First-principles data

rev-vdW-DF2 gives Cu$_4$Ag$_2$Pt in R3m a mean density of states in a window of roughly ±0.2 eV centred on E$_F$ of 0.324 states/eV per atom. PBEsol gives the (10-10) surface of Li2NbF6 in P-31m (12.8 Å film) a mean density of states in a window of roughly ±0.2 eV centred on E$_F$ of 1.554 states/eV per atom. r²SCAN gives the (110) surface of V2NiCu in P4/mmm (7.0 Å film) a mean density of states in a window of roughly ±0.2 eV centred on E$_F$ of 1.118 states/eV per atom. HSE06 predicts that the (11-20) surface of IrCo2Pt in R-3m (4.0 Å film) has a mean density of states in a window of roughly ±0.2 eV centred on E$_F$ of 0.228 states/eV per atom and a maximum atom-resolved spin moment of 2.451 μB. PBEsol gives tetragonal HoRu2Ge2 in No. 139 a mean density of states in a window of roughly ±0.2 eV centred on E$_F$ of 1.230 states/eV per atom, a spin polarisation near the Fermi level of -54.24 % and a maximum atom-resolved spin moment of 3.632 μB. When it is measured, the ordered moment is 6.6 μB (for Ho). PBEsol gives PdMoHf$_4$ in P4/mmm a mean density of states in a window of roughly ±0.2 eV centred on E$_F$ of 1.199 states/eV per atom. r²SCAN predicts that a (10$\bar{1}$0) slab of In$_2$Se (indium(I) selenide) in P$\bar{3}$m1 (10.5 Å slab) has a mean density of states in a window of roughly ±0.2 eV centred on E$_F$ of 0.189 states/eV per atom. LDA predicts that Mo$_3$V$_3$Sb$_2$ in R32 has a mean density of states in a window of roughly ±0.2 eV centred on E$_F$ of 0.656 states/eV per atom. BEEF-vdW gives In$_4$ZnCa$_5$ in P4/mmm a mean density of states in a window of roughly ±0.2 eV centred on E$_F$ of 0.492 states/eV per atom. vdW-DF-C09 predicts that the (11-20) surface of BaRh2In in R-3m (4.6 Å film) has a mean density of states in a window of roughly ±0.2 eV centred on E$_F$ of 1.078 states/eV per atom. HSEsol gives GaPt$_2$Zr$_2$ (100) in C2/c (8.8 Å slab) a mean density of states in a window of roughly ±0.2 eV centred on E$_F$ of 0.456 states/eV per atom. N12 gives WRaF$_6$ (11$\bar{2}$0) in R$\bar{3}$m (3.8 Å slab) a mean density of states in a window of roughly ±0.2 eV centred on E$_F$ of 1.995 states/eV per atom. r²SCAN predicts that Ru$_2$CaCP in Cmcm has a mean density of states in a window of roughly ±0.2 eV centred on E$_F$ of 0.416 states/eV per atom. PBEsol gives AgY$_3$Mg$_2$ (110) in P4/mmm (7.8 Å slab) a mean density of states in a window of roughly ±0.2 eV centred on E$_F$ of 1.211 states/eV per atom. r²SCAN gives the (110) surface of Zr4FeAg in P4/mcc (9.2 Å film) a mean density of states in a window of roughly ±0.2 eV centred on E$_F$ of 1.005 states/eV per atom. r²SCAN predicts that a (100)-oriented Ti2RuCoSi2 surface in Pmn21, No. 31 (3.8 Å film) has a mean density of states in a window of roughly ±0.2 eV centred on E$_F$ of 0.748 states/eV per atom. r²SCAN predicts that AlCu$_2$Mn Heusler alloy (110) in Fm$\bar{3}$m (6.2 Å slab) has a mean density of states in a window of roughly ±0.2 eV centred on E$_F$ of 0.408 states/eV per atom and a maximum atom-resolved spin moment of 4.178 μB. LDA predicts that Zn$_2$ZrSc (010) in Cmcm (14.0 Å slab) has a mean density of states in a window of roughly ±0.2 eV centred on E$_F$ of 0.961 states/eV per atom. HSE06 gives the (010) surface of Pd5Sn in Cmmm (11.4 Å film) a mean density of states in a window of roughly ±0.2 eV centred on E$_F$ of 0.472 states/eV per atom. HSE06 gives the (11-20) surface of PdPt2Sb2 in R-3m (8.0 Å film) a mean density of states in a window of roughly ±0.2 eV centred on E$_F$ of 0.385 states/eV per atom. r²SCAN gives the (10-10) surface of EuCdSn in P63mc (8.5 Å film) (remark: doubtful) a mean density of states in a window of roughly ±0.2 eV centred on E$_F$ of 1.483 states/eV per atom. rev-vdW-DF2 predicts that Al$_2$Pt$_3$La (110) in Cmcm (6.3 Å slab) has a mean density of states in a window of roughly ±0.2 eV centred on E$_F$ of 0.589 states/eV per atom. BEEF-vdW gives ZnPtSr$_2$ in P2$_1$/m a mean density of states in a window of roughly ±0.2 eV centred on E$_F$ of 0.547 states/eV per atom. r2SCAN+SOC gives PtTa$_5$ (100) in C2/m (9.6 Å slab) (remark: doubtful: the cells may differ in a second way, such as a distortion that only some of them made, so their differences needn't come from the stated change) a mean density of states in a window of roughly ±0.2 eV centred on E$_F$ of 1.069 states/eV per atom.